formula	symmetry	case	theory	remark	result
low-density amorphous InGaZnO4 (5.24 g/cm³)	-	O atom (bonded to 1 Ga and 2 Zn; 3.37 Å from the defect) at an O vacancy (charge 0; the missing O was bonded to 2 In and 2 Zn; nearest metals In at 2.1 Å, In at 2.1 Å, Zn at 2.5 Å, Zn at 2.6 Å and Ga at 3.7 Å)	DFT (r2SCAN)	not checked against measurements; a learned potential made the glass; includes a lasting rearrangement of the glass; with the core hole its sign may differ	initial-state O 1s binding-energy shift (relative to its element's mean in the defect-free film) 0.02 eV; initial-state O 1s binding-energy shift (relative to the same atom without the defect) -0.17 eV
zinc blende Ge0.5Si0.5	-	manganese on the germanium site, ordered model, neutral, 3 unpaired electrons, 1e20 defects/cm³, 300 K, relaxation-time approximation	HSE06 (partly with r²SCAN force constants) + T-matrix and Boltzmann transport	the same calculation in r2SCAN missed its lab check; leaves out scattering by the defect's spin or reorientation; rough, as its electronic state depends on the k-points; the real, disordered material conducts heat much less well	phonon frequency (below which 50% of the heat is carried) 2.7 THz; phonon mean free path (below which 50% of the heat is carried) 97 nm
additional N atom in a-Ta4N5	-	in one cell, at the most stable site, with nearby atoms Ta 1.98, Ta 1.99, Ta 2.05, Ta 2.07 Å away, without zero-point energy	RPBE on rescaled r²SCAN geometries	not checked against measurements; a learned potential made the glass	solution energy at the most stable site (per atom, from N2 gas) -1.20 eV
substitutional Ti on the Ni site 0.7 Å below the Ni-terminated δ-Ni2Si(100) surface	-	axes b < a < c	r²SCAN+rVV10 on rescaled rev-vdW-DF2 geometries	the same calculation in rev-vdW-DF2 missed its lab check on pure metals; a host atom moved far off its site	segregation energy (from the like site 3.8 Å deep, negative if this site is favored) -0.15 eV
gas-phase dissociation Rh(allyl)⁻ → Rh⁻ + allyl	-	-	ωB97M-V//ωB97X-D3(BJ)	not checked against measurements; an atom's spin-orbit lowering may be too small; more diffuse functions might bind the anion more	dissociation energy at 0 K 2.15 eV
alpha-quartz silica	P3221, trigonal	fluorine–sulfur complex (F_{i}–S_{O}), charge 0, C1 symmetry, atom: the defect's F, with 1 Si as neighbours	PBEsol at r²SCAN's lattice	-	single-atom (Einstein) wavenumber (stiffest axis, with all other atoms held) 673 cm-1
h-boron nitride	-	hydrogen–vacancy complex (H_{i}–V_{B}), at the measured lattice, charge -1, spin 1/2, about C2v symmetry, nucleus: B with 3 N at 1.41 to 1.48 Å, 1.41 Å from the atom with the most spin, mean of 2 alike	hybrid DFT (HSE06)	in a test radical the isotropic part was over 25% off the all-electron value	principal ¹¹B hyperfine value (smallest in size) 2.18 MHz; principal ¹¹B hyperfine value (middle in size) 4.52 MHz; principal ¹¹B hyperfine value (largest in size) 19.0 MHz; core-polarization part of the isotropic ¹¹B hyperfine coupling -0.30 MHz
Al1 Ir1	Pm-3m, cubic	free-standing 0.64 nm thick (110) film, 3 atomic layers, with 7.9 N atoms/nm² adsorbed in an ordered layer on the top face, 300 K, current along [001]	PBEsol + non-self-consistent spin-orbit coupling on rescaled r²SCAN geometries	not checked against measurements	ballistic conductance per width (Fermi level shifted by -0.2 eV) 7.67 G₀/nm; ballistic conductance per width (Fermi level shifted by -0.1 eV) 6.95 G₀/nm; ballistic conductance per width (Fermi level shifted by +0.1 eV) 6.85 G₀/nm; ballistic conductance per width (Fermi level shifted by +0.2 eV) 6.24 G₀/nm
amorphous InGaZnO_x (In/Ga/Zn molar ratio 3/2/1)	-	In atom (with a share of the trapped electrons; neighbours O at 2.10, 2.25, 2.27 and 2.29 Å; nearest metal Ga at 2.88 Å; 1.88 Å from the defect) at an O vacancy (charge 0; the missing O was bonded to 2 In and 2 Ga; nearest metals In at 1.9 Å, Ga at 2.2 Å, In at 2.3 Å, Ga at 2.4 Å and In at 2.9 Å)	HSE06 ΔSCF on r²SCAN geometries	not checked against measurements; a learned potential made the glass	core-level In 3d binding-energy shift (relative to its element's mean in the defect-free film) -0.81 eV
intermediate of the gas-phase oxidative addition Ru(cod)(CO)2 + H2 → RuH2(cod)(CO)2	-	singlet, with both the old and the new bonds; cod: 1,5-cyclooctadiene	PBE0-D3(BJ)//ωB97X-D3(BJ)	not checked against measurements	enthalpy at 298 K relative to the separated reactants -54.8 kJ/mol
Hf0.5Zr0.5O2 in the tetragonal P42/nmc structure with Y replacing 12.5% of the cations, charge-balanced by vacancies on 3.12% of the O sites	-	clamped to the polar phase's (001) plane at +2% biaxial strain, in its own lowest orientation, one quasi-random Hf14Zr14Y4O62 cell	r²SCAN+rVV10	the tetragonal cell is distorted, and is tetragonal only on average	volume per cation site 35.18 Å³; mean in-plane stress (positive if tensile) 7.6 GPa
amorphous InGaZnO_x (In/Ga/Zn molar ratio 3/1/1)	-	In atom (neighbours O at 2.09, 2.10, 2.16, 2.17 and 2.17 Å; nearest metal In at 3.22 Å; 2.23 Å from the defect) at an O vacancy (charge +1; the missing O was bonded to 2 In and 1 Ga; nearest metals Ga at 1.9 Å, In at 2.2 Å, In at 2.6 Å, In at 3.5 Å and In at 3.7 Å)	DFT (r2SCAN)	not checked against measurements; a learned potential made the glass; it may ionize in a larger cell; this method's Ga and In couplings were 30 to 70% too small in two measured radicals; the isotropic part lacks core polarization; this form is never the stable one in HSE06	isotropic ¹¹⁵In hyperfine coupling 213 MHz; principal ¹¹⁵In hyperfine value (smallest in size) 204 MHz; principal ¹¹⁵In hyperfine value (middle in size) 206 MHz; principal ¹¹⁵In hyperfine value (largest in size) 228 MHz
amorphous Al2O3 with 7.2 OH per nm²	-	reaction nPrCOOH → C4H7O2* + H* (by O-H scission; nPrCOOH = butanoic acid), 1.11 nm² cell, gas at 10 Pa	transition-state theory on r²SCAN+rVV10	this method missed its lab check on sticking probabilities; one patch of a glass that a learned potential made; the product can fall back, so it assumes a further step that takes 1 s; the slab has a lower form; with estimated vibrations	log10 of the net rate per site in s⁻¹, ignoring competing reactions (150 °C) -1.1; log10 of the net rate per site in s⁻¹, ignoring competing reactions (250 °C) -1.2; log10 of the net rate per site in s⁻¹, ignoring competing reactions (350 °C) -3.1; log10 of the net rate per site in s⁻¹, ignoring competing reactions (450 °C) -4.7
Mo(110) (clean surface)	-	reaction MoCl5 → MoCl4* + Cl* at a full inhibitor layer of HCOOH (bound by HCOOH → CHO2* + ½ H2; 7.2 per nm²), 1.54 nm² cell	r²SCAN+rVV10	not checked against measurements; the adsorbed precursor is ionized, so this holds only at about one per cell; the inhibitors move aside, over an unknown barrier	activation barrier (from the adsorbed state) 1.99 eV
neutral Si–N hydrolysis of Si(NH2)(OH)2-NHSiH3 (Si3N4 cluster model) in water	-	3 further explicit waters, in pure water, associative path	ωB97M-V/C-PCM//B3LYP-D4	this method missed its lab check; ωB97M-V's Si-N barriers are far below those from measured etch rates	Gibbs energy barrier at 25 °C (largest rise from the reactants or any minimum reached first) 60.8 kJ/mol; log10 of the Eyring rate per bond in s⁻¹ (25 °C, in pure water) 2.1
bare TiN(100)	-	reaction HfCl4 → HfCl3* + Cl* at a full inhibitor layer of ethanol (bound by EtOH → C2H5O* + ½ H2; 6.7 per nm²), less one molecule per cell,, 1.78 nm² cell, gas at 10 Pa	transition-state theory on optB88-vdW//r²SCAN+rVV10	not checked against measurements; from a constrained structure, not a true saddle; the rate leaves out the wait in a deeper state, so may be far too fast; the top may be a constrained point on the way into the layer; with estimated vibrations	log10 of the net rate per site in s⁻¹, ignoring competing reactions (150 °C) 3.2; log10 of the net rate per site in s⁻¹, ignoring competing reactions (250 °C) 2.5; log10 of the net rate per site in s⁻¹, ignoring competing reactions (350 °C) 2.1